{"compound": "Ca4Sn6AlZn", "space_group": "P1", "method": "SOGGA", "remark": "doubtful: it includes the strain energy of another functional's geometry", "excess enthalpy over a mechanical mixture of Cm Ca2Sn3Al and Cm Ca2Sn3Zn [meV atom⁻¹]": 0.086}